Calculated properties

Compound & System & Method & Remark & Result \\
\hline
vacuum-separated Hf$_{0.5}$Zr$_{0.5}$O$_2$ (011) slab containing 12 cation planes and constructed from the non-centrosymmetric orthorhombic structure (space group Pca2_1) & polar axis c, Hf and Zr in alternate planes, with 1 × (OH⁻ added on the positive face and H⁺ added on the negative face) per 37 Å² cell & r2SCAN+rVV10 & not checked against measurements & average metal–oxygen bond distance for O bonded to 2 cations at the positively poled surface 1.98 Å; average Bader charge of 2-fold coordinated O on the positive polar surface -1.25 e; average metal–oxygen bond distance for O bonded to 3 cations at the positively poled surface 2.10 Å; average Bader charge of 3-fold coordinated O on the positive polar surface -1.30 e; mean metal–OH distance for OH bonded to 1 metal atom at the positive polar face 1.93 Å; average Bader charge q$_B$ of OH attached to 1 cation on the positively polarised face -0.63 e \\
vacuum-separated ZrO$_2$ (101) slab containing 8 cation planes and constructed from the non-centrosymmetric orthorhombic structure (space group Pca2_1) & polar axis c, at -1.5% biaxial strain, bare, faces named by its polarization as cut & r2SCAN+rVV10 & not checked against measurements; the film left that phase as it relaxed, and what it became depends on the search & average metal–oxygen bond distance for O bonded to 2 cations at the positively poled surface 2.05 Å; average Bader charge of 2-fold coordinated O on the positive polar surface -1.27 e; average metal–oxygen bond distance for O bonded to 3 cations at the positively poled surface 2.12 Å; average Bader charge of 3-fold coordinated O on the positive polar surface -1.31 e \\
a free-standing (110) film of 5 cation layers cut from polar orthorhombic (Pmn21) HfO2 & indexed on a 3.4 × 5.1 × 3.8 Å cell, at -1.5% biaxial strain, bare & r2SCAN+rVV10 & not checked against measurements & average bond length d$_{avg}$ of surface O coordinated to 2 metal atoms 2.03 Å; mean Bader charge q$_B$ of μ_2-O at the surface -1.29 e; average bond length d$_{avg}$ of surface O coordinated to 3 metal atoms 2.13 Å; mean Bader charge q$_B$ of μ_3-O at the surface -1.33 e; average bond length d$_{avg}$ of surface O coordinated to 4 metal atoms 2.18 Å; mean Bader charge q$_B$ of μ_4-O at the surface -1.33 e \\